Calculated properties

silicon dangling bond with two Si neighbors and one O neighbor, near the interface between Si(001) and HfO2, 0.6 Å into the Si from interface 2, the lower (001) face of Si against HfO2, total charge 0, reaction: among the atoms of Si• + HF, a step that breaks Hf-F and O-Hf and forms Si-F by RPBE (remark: one path at one site in one model; the reactants have a lower arrangement; not checked against measurements) → energy change from the isolated neutral dangling bond and gaseous HF to the initial state -0.02 eV